| Crystal | System | Functional | Remark | Integrated absorption intensity A gained per cell, as for one IR line of equal height [km/mol] |
|---|---|---|---|---|
| OH-terminated α-cristobalite SiO2(101) with 4.9 single Si-OH groups per nm² | gain peak (mostly the O-H stretch of hydrogen-bonded OH bonded to Si; the higher in wavenumber of 2 such) in the infrared difference spectrum (after less before, reacting groups only, field normal to the surface, 20 cm-1 line width) of the step Ge-O-H* + Hf(NMe2)4 → Ge-O-Hf(NMe2)3* + HNMe2 (earlier: GeCl4 binds at O-H and loses Cl as HCl, then H2O replaces the grafted group's Cl with OH, releasing HCl (three times)), slab model with a cell area of 1.6 nm² | r2SCAN+rVV10 | not checked against measurements; the product may have lower forms | 170 |